First-principles data

r2SCAN+rVV10 predicts that rutile MgF2 has a modulus of rigidity of 55 GPa and a modulus of elasticity in tension of 141 GPa. Experiment gives MgF2 (P42/mnm) a shear modulus of 53.9 GPa and a Young's modulus of 117 GPa (tetragonal, ceramic).

r²SCAN predicts that Zr5Sn3C (P63/mcm, No. 193) has a modulus of rigidity of 77 GPa and a modulus of elasticity in tension of 190 GPa.

r2SCAN+rVV10 predicts that Tl2Ba3O6 (I4/mmm, No. 139) has a modulus of rigidity of 30 GPa and a modulus of elasticity in tension of 81 GPa.

r²SCAN predicts that TaRu2 (Pnma, No. 62) has a modulus of rigidity of 119 GPa and a modulus of elasticity in tension of 313 GPa.

r²SCAN predicts that Lu6Co2In (Immm, No. 71) has a modulus of rigidity of 39 GPa and a modulus of elasticity in tension of 96 GPa.

GGA-PBEsol gives A15 V3Ge a modulus of rigidity of 49 GPa and a modulus of elasticity in tension of 135 GPa.

r²SCAN predicts that LiAlSe2 (I-42d, No. 122) has a modulus of rigidity of 20 GPa and a modulus of elasticity in tension of 51 GPa.

r2SCAN+rVV10 predicts that Ba4MgSi2N6 (Fddd, No. 70) has a modulus of rigidity of 32 GPa and a modulus of elasticity in tension of 86 GPa.

r²SCAN predicts that Y31TcAg32 (Im-3m, No. 229) has a modulus of rigidity of 25 GPa and a modulus of elasticity in tension of 68 GPa.

r2SCAN+rVV10 predicts that perovskite CaNbO3 has a modulus of rigidity of 83 GPa and a modulus of elasticity in tension of 217 GPa.

LDA gives Zn3WN4 (Pmn21) a modulus of rigidity of 66 GPa and a modulus of elasticity in tension of 176 GPa.

r2SCAN+rVV10 gives CoSi3P3 (P21, No. 4) a modulus of rigidity of 104 GPa and a modulus of elasticity in tension of 246 GPa.

r2SCAN+rVV10 gives K2UF6 (P-62m, No. 189) a modulus of rigidity of 25 GPa and a modulus of elasticity in tension of 66 GPa.

r²SCAN predicts that Zr2Rh (I4/mmm, No. 139) has a modulus of rigidity of 54 GPa and a modulus of elasticity in tension of 144 GPa.

r2SCAN+rVV10 predicts that BaGeTeO6 (P312) has a modulus of rigidity of 51 GPa and a modulus of elasticity in tension of 132 GPa.

r2SCAN+rVV10 predicts that RhTe (P63/mmc, No. 194) has a modulus of rigidity of 40 GPa and a modulus of elasticity in tension of 111 GPa.

r²SCAN gives TlIn5S7 (P21/m) a modulus of rigidity of 23 GPa and a modulus of elasticity in tension of 59 GPa.

r²SCAN predicts that LaGdO2 (R-3m, No. 166) has a modulus of rigidity of 79 GPa and a modulus of elasticity in tension of 196 GPa.

r2SCAN+rVV10 gives TlSeS2 (P1, No. 1) a modulus of rigidity of 5 GPa and a modulus of elasticity in tension of 14 GPa.

GGA-PBEsol gives BaLa3Te4 (Cmmm) a modulus of rigidity of 25 GPa and a modulus of elasticity in tension of 65 GPa.

r²SCAN predicts that Fe4Co5 (I4/mmm, No. 139) has a modulus of rigidity of 121 GPa and a modulus of elasticity in tension of 303 GPa.

r²SCAN predicts that Mn3Co (Immm, No. 71) has a modulus of rigidity of 68 GPa and a modulus of elasticity in tension of 170 GPa.

r2SCAN+rVV10 predicts that CdC5N4H5Cl3 (P21/c, No. 14) has a modulus of rigidity of 7 GPa and a modulus of elasticity in tension of 19 GPa.

r²SCAN predicts that Pd5GaAl2 (I4/mmm, No. 139) has a modulus of rigidity of 48 GPa and a modulus of elasticity in tension of 132 GPa.

r2SCAN+rVV10 gives KCu3S2 (C2/m, No. 12) a modulus of rigidity of 24 GPa and a modulus of elasticity in tension of 63 GPa.

r²SCAN predicts that BaNb15N20 (Cm, No. 8) has a modulus of rigidity of 82 GPa and a modulus of elasticity in tension of 206 GPa.

r²SCAN predicts that half-Heusler YPdSb has a modulus of rigidity of 48 GPa and a modulus of elasticity in tension of 123 GPa.

r²SCAN predicts that double perovskite LiBa2ReO6 has a modulus of rigidity of 49 GPa and a modulus of elasticity in tension of 125 GPa.

GGA-PBEsol gives Pd6AuZn (Fm-3m, No. 225) a modulus of rigidity of 56 GPa and a modulus of elasticity in tension of 154 GPa.

r²SCAN predicts that Pt2Al (Pnma) has a modulus of rigidity of 65 GPa and a modulus of elasticity in tension of 179 GPa.

r2SCAN+U gives pseudobrookite-type CoTi2O5 a modulus of rigidity of 70 GPa and a modulus of elasticity in tension of 188 GPa.

r²SCAN gives OsSi2 (Cmce, No. 64) a modulus of rigidity of 135 GPa and a modulus of elasticity in tension of 336 GPa.